DFT results

Compound; System; Theory; Remark; Result
surface step CH3C(O)CHCHCHC* + O* → CH3C(O)CHCCHC* + OH* on the (0001) face of ruthenium; -; RPBE//rev-vdW-DF2; not checked against measurements; ΔE_r (each adsorbed species calculated separately) 0.40 eV
AlN(0001), with three F for every four top Al atoms; etch step *AlF + *N + HF(g) + H2O(g) → *AlF-F + *N-H + H2O(g) (HF splitting its H-F bond over AlF and N, with H2O as the proton's relay), site with four N–Al bonds (1.91, 1.93, 1.94, 1.95 Å) on one N in the starting structure, 1.00 nm² per cell; HSE06-D3(BJ)//r2SCAN+rVV10; "not checked against measurements; other bonds change too; the polar slab has an unscreened field"; ΔE_r for the most favorable site identified (isolated reactants → isolated products) -0.88 eV
the reaction CH3C(O)2CHC(CH2)O* → CH3C(O)2CHC(CH)O* + H* on Mo(110); -; RPBE//rev-vdW-DF2; not checked against measurements; ΔE_r (each adsorbed species calculated separately) -0.23 eV
amorphous HfO2 film surface with an areal OH density of 6.7/nm²; "reaction Hf(NMe2)4 → HfC8H24N4(H)* (in which the surface's O-H bond parts, with what it took from the surface in brackets; Hf(NMe2)4 = tetrakis(dimethylamido)hafnium) at a full inhibitor layer of ethanethiol (bound by EtSH + OH* → C2H5S* + H2O; 3.3 per nm²), A = 1.19 nm² per cell"; rev-vdW-DF2//r2SCAN+rVV10; "not checked against measurements; one patch of a glass that a learned potential made"; final-state energy with products adsorbed, relative to reactants at infinite separation -1.25 eV
H/Si(001)-(2×1), H-covered everywhere but the reaction site; reaction Cl* + H* → HCl(g) (recombinative desorption) at facing atoms of two dimer rows (Ge-Cl and Ge-H), A = 2.36 nm² per surface cell; RPBE//r2SCAN+rVV10; "not checked against measurements; a state with two lone dangling bonds may have a lower, spin-polarized form"; ΔE_rxn (separated products) 2.00 eV
the reaction SiClCH2CHCH2* → CH2CHCH2* + SiCl* on Si-terminated NiSi2(111); -; r2SCAN+rVV10//rev-vdW-DF2; not checked against measurements; ΔE_r (each adsorbed species calculated separately) 0.57 eV
elementary step TiF* → Ti* + F* on the (100) surface of TiN with mixed N/Ti termination; -; rev-vdW-DF2; this method puts whole depositions too far uphill; ΔE_r (each adsorbed species calculated separately) 1.06 eV
Ti(0001) with 0.8 I per nm² on its terrace; etch step *TiI2 + *I → TiI3(g) (the Ti is an adatom, and takes I from the terrace), 1.19 nm² cell; rev-vdW-DF2//r2SCAN+rVV10; "not checked against measurements; its electronic state is in doubt; r2SCAN+rVV10's magnetism here may be an artefact; the open-shell product is less sure"; "ΔE_rxn (to separated products) 5.95 eV; product desorption energy 5.85 eV"
clean W(110) surface; reaction SiMe3Cl → SiMe3* + Cl* (SiMe3Cl = chlorotrimethylsilane), A = 1.13 nm² per cell; RPBE//r2SCAN+rVV10; not checked against measurements; reaction energy from the separated reactants to the adsorbed products, with the surface annealed -0.59 eV
the reaction CH3C(CH2)NH2* → CH3C(CH2)NH* + H* on Ni/Si-terminated NiSi(111); -; RPBE//rev-vdW-DF2; not checked against measurements; ΔE_r (each adsorbed species calculated separately) -0.34 eV
methylated a-SiO2 (SiOCH model) with 2.8 Si-CH3 and 1.4 OH per nm²; reaction O-H* + AlMe2(OiPr) → O-AlMe(OiPr)* + CH4 (AlMe2(OiPr) = isopropoxodimethylaluminium), A = 1.45 nm² per cell; HSE06-D3(BJ)//r2SCAN+rVV10; "not checked against measurements; one patch of a glass that a learned potential made; the slab may have a lower form"; "final-state energy with products adsorbed, relative to reactants at infinite separation -2.50 eV; energy of the separated products relative to the separated reactants -2.29 eV; desorption energy of the gaseous by-product 0.20 eV"
Al(C2H5)Cl2_ads → Al(C2H5)Cl_ads + Cl_ads on aluminum-terminated Al3Ti(110); -; r2SCAN+rVV10//rev-vdW-DF2; this method puts whole depositions too far uphill; ΔE_r (each adsorbed species calculated separately) 0.23 eV
COOH* → CO* + OH* on Si-terminated tetragonal MoSi2(112); -; rev-vdW-DF2; not checked against measurements; ΔE_r (each adsorbed species calculated separately) -0.80 eV
cleavage of iodine from surface-bound SiI3N(CH3)2, with SiI2N(CH3)2 and I both staying adsorbed, on C54-TiSi2(111) terminated by silicon; -; rev-vdW-DF2; not checked against measurements; ΔE_r (each adsorbed species calculated separately) -1.31 eV
NH2/NH-terminated amorphous Si3N4 (4.3 NH2/nm², 4.3 NH/nm²); reaction N-H* + BCl3 → N-BCl2* + HCl, A = 1.16 nm² per cell; r2SCAN+rVV10; "not checked against measurements; its edge-sharing tetrahedra may be unusually reactive; one patch of a glass that a learned potential made; the adsorbed by-product has given its proton to another atom; the slab has a lower form"; "final-state energy with products adsorbed, relative to reactants at infinite separation -1.43 eV; desorption energy of the gaseous by-product 0.89 eV"
amorphous Al2O3 with 7.2 OH per nm²; "reaction O-H* + Mo(NMe2)4 → O-Mo(NMe2)3* + HNMe2 (Mo(NMe2)4 = tetrakis(dimethylamido)molybdenum) at a full inhibitor layer of bis(dimethylamino)dimethylsilane (bound by SiMe2(NMe2)2 + H* → SiC4H12N* + C2H7N; 1.8 per nm²), 1.11 nm² cell"; optB88-vdW//r2SCAN+rVV10; "not checked against measurements; its electronic state is in doubt; one patch of a glass that a learned potential made; the slab has a lower form"; final-state energy with products adsorbed, relative to reactants at infinite separation -0.11 eV